the gas-phase silylation NiCl2 + SiHCl3 → Ni(SiCl3)Cl + HCl by ωB97X-D3(BJ) => distance between the Ni and Cl atoms of the reacting bond in the first reactant 2.07 Å, Mayer's bond order for the reacting nickel-chlorine bond in the first-listed reactant 1.15, q_Hirshfeld(Ni) in the first reactant 0.41 e, H–Si interatomic distance for the bond undergoing reaction in the second reactant 1.47 Å, Mayer's bond order for the reacting hydrogen-silicon bond in the second-listed reactant 0.94
diamond cubic silicon (space group Fd3̄m), Ga–Mn complex (Ga_{Si}–Mnᵢ), M_tot = 5 μ_B at q = +1, M_tot = 4 μ_B at q = 0 by HSE06 => (+/0) charge transition level above the VBM 0.88 eV, (+/0) charge transition level below the CBM 0.26 eV
reaction MoCl5(g) + 13/6 SiH3CH3(g) → MoSi2(s) + 1/6 SiCl3CH3(g) + 2 CH4(g) + 9/2 HCl(g) by ωB97M(2) with measured sublimation enthalpies and rev-vdW-DF2's formation energy of the solid (remark: the same calculation in ωB97M-V missed its lab check) => ΔH_298K for the reaction -3.28 eV
zinc blende indium phosphide, Mg–O complex (Mg_{In}–O_{P}), charge 0, C3v symmetry, atom: the defect's Mg, with 1 O and 3 P as neighbours by r2SCAN => Einstein wavenumber ν̃_E in the stiffest direction with the remaining atoms held fixed 260 cm⁻¹, Einstein wavenumber along the intermediate principal axis (all other atoms fixed) 247 cm⁻¹, ν̃_E (softest axis, all other atoms fixed) 246 cm⁻¹
hydroxylated α-Al2O3(0001), with 15.3 bridging OH per nm², band of the symmetric C-H stretch of CH3 bonded to N (2 modes per cell) at the reacting site before the step O-H* + O-SiMe2(NMe2)* → (O)2SiMe2* + HNMe2 (earlier: SiMe2(NMe2)2 binds at O-H and loses NMe2 as HNMe2), 1.4 nm² cell by rev-vdW-DF2 (remark: such values missed their lab check in r2SCAN+rVV10) => intensity-weighted ⟨ν̃_harm⟩ 2860 cm⁻¹
ZrO₂ (polar orthorhombic, No. 29) doped with Al and V on 3.12% and 3.12% of the cation sites respectively, unstressed, a single quasi-random Zr₃₀AlVO₆₄ supercell, uniform P reversal in which polar and spacer layers trade places by HSE06 on r2SCAN+rVV10 geometries => calculated band gap Eg (at the transition state) 3.52 eV
atomic Rh adsorbed on Rh(211) precovered with 15.0 O per nm², 1.07 nm² cell by rev-vdW-DF2 (remark: the surface itself rearranges; the layer rearranges into a higher form than its reference, and a lower one may exist; the search may have missed a lower arrangement of the layer) => net QTAIM charge on the adsorbate 0.82 e, change in surface work function after adsorption 0.05 eV, wavenumber of the stiffest harmonic adsorbate mode 272 cm⁻¹
clean Pd(111) surface, etch step HCl(g) → Cl (on 3 Pd) + H (on 3 Pd) (HCl breaking its H-Cl bond), 1.05 nm² slab cell by RPBE//r2SCAN+rVV10 (remark: not checked against measurements; its electronic state is in doubt) => pre-reaction adsorption energy, negative for a bound state 0.16 eV, ΔE_rxn (separated reactants → product) -0.62 eV
wurtzite-phase Zn₀.₆₇Mg₀.₃₃O in which sulfur occupies 8.33% of the anion positions, zero external stress, random alloy modelled by one Zn₃₂Mg₁₆O₄₄S₄ SQS by HSE06 on r2SCAN+rVV10 geometries (remark: this method missed its lab check) => calculated band gap Eg (counting any defect levels) 3.14 eV
Si₄O₅N₂/Si(001) interface, O atom (bonded to 2 Si at 1.63 to 1.64 Å with an angle of 130°; 0.2 Å from the defect's centre; 3.2 Å into the amorphous Si4O5N2 from the interface) at an N vacancy (charge 0; spin moment 1 μB; 3.0 Å into the amorphous Si4O5N2 from the interface) in a stack by PBEsol ΔSCF on HSE06 geometries (remark: atoms' shifts narrowly missed their lab check; one small model of the interface; atoms move off their sites) => O 1s initial-state shift referenced to the same atom without the defect 0.05 eV, final-state term of ΔEB(O 1s) relative to the same atom in the defect-free model 0.20 eV
CH adsorbed on Sc/Si-terminated ScSi(010) (axes c < a < b) by optB88-vdW//rev-vdW-DF2 (remark: the same calculation in rev-vdW-DF2 missed its lab check) => E_f (vs. CH₄(g), H₂(g)) 1.29 eV
thermal ALD of TiSi2 on Si/Ti-terminated C54-TiSi2(131) (axes a < b < c) from Ti(CH3CH(CH3)O)4, then SiH4, then H2, doses: 10 Pa for 2 s then 100 Pa for 10 s then 100 Pa for 10 s, with 5 s purges by a mean-field microkinetic model on r2SCAN+rVV10//rev-vdW-DF2 (worse than guessing on published processes) (remark: this model missed its lab check; growth from the precursor alone may be false; the model has no sink for the precursor's carbon, so any that stays limits growth; saturation is unsure, as dense layers rebuild the surface; no growth of TiSi2, with solid SiC favoured; that may be false, as this functional puts deposition too far uphill) => net Si loading per cycle at T = 100 °C 0.00 atoms/nm², net Ti loading per cycle at T = 100 °C 0.00 atoms/nm², net Si loading per cycle at T = 200 °C 0.00 atoms/nm², net Ti loading per cycle at T = 200 °C 0.00 atoms/nm²
gas-phase dissociation NbO(OH)(OiPr)2⁺ → NbO(OiPr)2 + OH⁺ by ωB97M-V//ωB97X-D3(BJ) (remark: not checked against measurements) => fragmentation energy at 0 K 8.74 eV
amorphous indium zinc oxide with an atomic In:Zn ratio of 1:2, O atom (bonded to 1 In and 2 Zn; 3.70 Å from the defect) at interstitial H (charge -1; as a hydroxyl; nearest metals Zn at 2.5 Å, Zn at 2.5 Å, In at 2.7 Å, In at 2.9 Å and Zn at 3.0 Å) by LAK on r2SCAN geometries (remark: such values missed their lab check; a learned potential made the glass; it may ionize in a larger cell; metals trap two of the electrons, and in HSE06 such forms are almost never as stable as charge +1; includes a lasting rearrangement of the glass) => C_Q(¹⁷O) 4.99 MHz
amorphous indium gallium oxide with an atomic In:Ga ratio of 1:5, O atom (neighbours Ga at 1.83 Å (which has 4 O), Ga at 1.84 Å (5 O), Ga at 2.02 Å (5 O)), non-defective cell, melt-quench realization 4 by HSE06 ΔSCF on r2SCAN geometries (remark: not checked against measurements; a learned potential made the glass) => O 1s core-level binding energy shift relative to the O average in the defect-free film -0.01 eV
heavily beryllium-doped silicon (Fd-3m, 3.12% of sites substituted, 1.5×10²¹ cm⁻³), periodic dopants in charge state q = 0, undoped lattice parameters from r2SCAN, w/o SOC by TASK on r2SCAN geometries (remark: not checked against measurements) => number of delocalised holes introduced per dopant 2
monoclinic zirconium dioxide (space group P2₁/c), Ag-for-Zr substitution, charge 0, spin 1/2, about C1 symmetry, nucleus: Ag with 4 O at 1.94 to 2.01 Å, part of the defect, 3.02 Å from the atom with the most spin by DD-PBE0 on HSE06 geometries (remark: a lower, rearranged state exists) => Voronoi spin population of the atom 0.004 electrons
near-interface indium vacancy in the Al₂O₃/As-terminated In₀.₅Ga₀.₅As(001) stack, 2.3 Å into In₀.₅Ga₀.₅As from interface 2, lower As-terminated (001) In₀.₅Ga₀.₅As against Al₂O₃, site bonded to 4 As by HSE06 (remark: one site in one model; one charge is only metastable; the defect moves or rebonds away from this site; includes a wider rearrangement of the stack; this method missed its lab check; includes rebonding) => ΔQ (+1/-2) 26.9 amu^½ Å
N diffusion along the Σ5(210)[001] STGB in fcc Ir by RPBE (remark: the same calculation in r2SCAN missed its lab check) => ΔE_sub of N relative to the most stable N state there 0.35 eV, ΔE(N_i) relative to the most stable N state there 0.00 eV
clean (100)-oriented TiN surface, surface Ti atom (bonded to 5 N, and to Cl of the adsorbate; 0.1 Å below the adsorbate-free surface's top heavy atom; one of 5 alike) beside the adsorbed product of the step SiCl3* → SiCl2* + Cl* (earlier: Si2Cl6 dissociates at its bond to SiCl3; SiCl3 = trichlorosilyl), adsorbed at a surface density of 0.86 × 10¹⁴ per cm² by PBEsol ΔSCF on r2SCAN+rVV10 geometries (remark: its lab check passed, but had no case like this; the program warned about the relaxation's electronic state; the product may have lower forms) => ΔEB(Ti 2p3/2) relative to the substrate line 0.13 eV
low-cristobalite SiO₂(101) carrying 4.9 single (Q³) SiOH groups per 100 Å², reaction O-H* + TiCp(OMe)3 → O-Ti(C5H5)(OMe)2* + MeOH (first ligand exchange), A_cell = 1.63 nm² by transition-state theory on HSE06-D3(BJ)//r2SCAN+rVV10 (remark: r2SCAN+rVV10 missed its lab check on barriers) => log10(k/s⁻¹) from the adsorbed state at 100 °C 4.7, log10(k/s⁻¹) from the adsorbed state at 200 °C 6.1, log10(k/s⁻¹) from the adsorbed state at 300 °C 7.1, log10(k/s⁻¹) from the adsorbed state at 400 °C 7.7
Hf₀.₅Zr₀.₅O₂:Eu (Pca2₁, 12.5% cation-site substitution, 3.12% of O sites vacant for charge balance), stress-free, one Hf₁₄Zr₁₄Eu₄O₆₂ SQS, most favourable unconstrained ferroelectric reversal path identified in a cell of 32 f.u. by HSE06 on r2SCAN+rVV10 geometries (remark: 4f levels left out) => calculated band gap Eg (at the transition state) 5.31 eV
Hf–O bond cleavage in Hf(OH)₃-OHf(OH)₃ (a cluster model of HfO₂) by HF in aqueous solution, microsolvated with 1 extra explicit H₂O, c(etchant) = 1 mol L⁻¹, new group adds to the metal first by ωB97M-V/C-PCM//B3LYP-D4 (remark: this method missed its lab check; includes the metal's uptake of water; the metal may hold too few waters; forms with a further bridge, which can be much lower, were left out) => free energy of the product complex with respect to the isolated reactants at 25 °C -39.5 kJ mol⁻¹
boron nitride (BN) (space group F4̄3m), C–vacancy complex (C_{B}–V_{B}), charge -1, spin 1/2, about Cs symmetry, nucleus: N with 3 B at 1.51 to 1.52 Å, with the most spin by HSE06 => isotropic part of the nitrogen-14 hyperfine tensor 55.2 MHz, ¹⁴N dipolar HFCC A_dip (A∥ = A_iso + 2A_dip) 35.2 MHz, CQ(¹⁴N) 2.56 MHz, asymmetry of the EFG tensor 0.03, Voronoi spin population of the atom 0.661 electrons, site-projected net spin of s character (PAW sphere) 0.028 electrons
nitrogen on the oxygen site near the interface of a-Al₂O₃ on a-InGaZn₄O₇, at a depth of 1.0 Å in amorphous InGaZn₄O₇ from interface 1, with 1 Al, 2 Ga and 1 Zn nearest neighbors by TASK (remark: one site in one model; includes a wider rearrangement of the stack; the same calculation in HSE06 missed its lab check) => effective electron correlation energy, U_eff, of the defect in charge state +2 0.37 eV, effective electron correlation energy, U_eff, of the defect in charge state +1 -1.16 eV, effective electron correlation energy, U_eff, of the defect in charge state 0 0.73 eV
reaction W(CO)6(g) + 2 (CH3)3CNH2(g) → W(s) + 11/4 CH3C(CH2)CH3(g) + 3 CO2(g) + N2(g) by rev-vdW-DF2 (remark: this method missed its lab check, putting depositions too far uphill) => electronic reaction energy ΔEr -0.05 eV, Gibbs reaction energy at 200 °C, all gases at 1 bar each -2.66 eV, Gibbs reaction energy at 300 °C, all gases at 1 bar each -3.15 eV, Gibbs reaction energy at 400 °C, all gases at 1 bar each -3.65 eV
the reaction CH3CH(CH3)OH* → CH3C(CH3)OH* + H* on Mo(110) precovered with 1.1 PhMe per nm², 1.75 nm² cell by harmonic transition-state theory on rev-vdW-DF2 (remark: this method missed its lab check on clean surfaces' barriers; any barrier to entering the layer is left out; may be too fast, as any rise to the separated fragments isn't counted) => log10 of the probability of reaction per impinging gas molecule at 300 °C, provided the layer does not block it -3.0
amorphous GeSe2, one Cl2 molecule, at one cell's lowest site, centred 3.14 Å from the nearest atom of the undisturbed glass, closest contact Cl to Se 2.93 Å by r2SCAN+rVV10 (remark: not checked against measurements; a learned potential made the glass; for the intact gas, which may also react with the glass) => energy of solution from the gas phase (negative if energetically favourable) -0.67 eV, zero-point energy correction to the solution energy 0.02 eV
amorphous multicomponent oxide with In, Ga and Zn cations in a mole ratio of 3:1:1, In atom (bonded to 5 O; 3.58 Å from the defect) at interstitial H (charge -1; as a hydroxyl; nearest metals In at 2.6 Å, Zn at 2.8 Å, In at 2.8 Å, In at 2.9 Å and In at 3.0 Å) by HSE06 on r2SCAN geometries (remark: such values missed their lab check, which had only other elements; a learned potential made the glass; it may ionize in a larger cell; metals trap two of the electrons, and in HSE06 such forms are almost never as stable as charge +1; includes a lasting rearrangement of the glass) => C_Q(¹¹⁵In) 239 MHz
amorphous gallium zinc oxide with an atomic Ga:Zn ratio of 1:1, O atom (bonded to 2 Ga and 1 Zn; 3.15 Å from the defect) at an O vacancy (charge +2; the missing O was bonded to 2 Ga and 1 Zn; nearest metals Zn at 1.6 Å, Ga at 2.2 Å, Ga at 2.6 Å, Zn at 3.2 Å and Ga at 3.3 Å) by HSE06 on r2SCAN geometries (remark: such values missed their lab check; a learned potential made the glass; includes a lasting rearrangement of the glass) => C_Q(¹⁷O) 4.90 MHz
the gas-phase dissociative ionization e⁻ + CoCp(vtms) → Co(vtms)⁺ (rearranged) + Cp + 2 e⁻, vtms: vinyltrimethylsilane by PBE0-D3(BJ)//ωB97X-D3(BJ) (remark: not checked against measurements) => 0 K thermochemical limit for the reaction 9.47 eV
the reactant complex of the gas-phase ligand exchange SiH2(OCH3)2 + AlH3 → SiH3OCH3 + AlH2(CH3O), singlet by r2SCAN-D4//ωB97X-D3(BJ) (remark: not checked against measurements) => H_rel (298 K, separated reactants as zero) -95.1 kJ mol⁻¹